First-principles data

originally adsorbate-free amorphous InGaZnO₄ following an uptake of 3.4 HCl per nm², removal of one surface atom as ZnCl2(g), 1.16 nm² cell by rev-vdW-DF2//r2SCAN+rVV10 (remark: not checked against measurements; a rebuilt layer, which a real surface needn't reach; an upper bound; one patch of a glass that a learned potential made) => energy cost of removal at the easiest site found, with any ligands abstracted from the surface 3.49 eV
the reaction HCOOH* → COOH* + H* on Mo(110) precovered with 5.3 I per nm², 1.12 nm² cell by r2SCAN+rVV10//rev-vdW-DF2 (remark: the same calculation in rev-vdW-DF2 missed its lab check on clean surfaces' barriers; the barrier may be too high, as the path starts above the reactants' lowest state; the layer rearranges into a higher form than its reference, and a lower one may exist; any barrier to entering the layer is left out) => apparent activation barrier, referenced to the gas-phase reactant -0.68 eV